MgO (Fm-3m), C on O's site, net spin 1 μB at charge +3 and 2 μB at charge +2, in a metastable form at charge +2 / HISS (remark: it has rearranged away from the named sites; one charge is never the lowest (negative U); such values missed their lab check) / relaxation energy in charge state +3, from the equilibrium geometry of charge state +2: 1.69 eV / Huang–Rhys factor S for relaxation in charge state +3 from the geometry of charge state +2: 42 / effective vibrational energy ħΩ of the charge +3 state along the +3/+2 configuration coordinate: 34 meV / relaxation energy in charge state +2, from the equilibrium geometry of charge state +3: 1.72 eV / Huang–Rhys factor S for relaxation in charge state +2 from the geometry of charge state +3: 39 / effective vibrational energy ħΩ of the charge +2 state along the +3/+2 configuration coordinate: 38 meV
rutile TiO2 (P42/mnm, no. 136), defect pair of a fluorine substitutional on oxygen and an aluminum substitutional on titanium, charge -1, spin 1/2, about C1 symmetry, nucleus: Ti with 6 O at 1.88 to 2.06 Å, 2.89 Å from the atom with the most spin / HSE06 / site spin magnetisation (Voronoi-cell integration): 0.066 electrons / s-projected spin magnetization within the atom's PAW sphere: 0.001 electrons / d-projected spin magnetization within the atom's PAW sphere: 0.066 electrons
aqueous-phase reaction in which H2SO5 oxidizes the Ge-H bond of a GeH2(SiH3)-H cluster used to model SiGe, 3 further explicit waters, etchant at 1 mol/L, its parts already together, one-step oxidation / ωB97M-V/SMD//B3LYP-D4 (remark: this method missed its lab check; B3LYP-D4 and ωB97M-V disagree, so the saddle may be misplaced; probably too high, as this functional overestimates saddles with a long O-O bond; ωB97M-V's barriers for Ge and SiGe are far above those from measured etch rates) / electronic part (gas phase) of the Gibbs activation barrier at 25 °C: 98.5 kJ mol⁻¹ / solvation part of ΔG_act (continuum model, T = 25 °C): -9.5 kJ mol⁻¹ / ZPE contribution to ΔG‡ at 25 °C: -2.5 kJ mol⁻¹ / ΔH‡_thermal (25 °C, excl. ZPE): 2.0 kJ mol⁻¹ / entropic component of the activation free energy (−TΔS, 25 °C): 44.8 kJ mol⁻¹
HF2⁻-mediated Si–Ge bond scission in the SiGe model cluster Si(OH)3-Ge(GeH3)3 in water, 3 further explicit waters, etchant at 1 mol/L, associative path / ωB97M-V/C-PCM//B3LYP-D4 (remark: this method missed its lab check) / ΔGPC relative to isolated reactants (T = 25 °C): -72.1 kJ mol⁻¹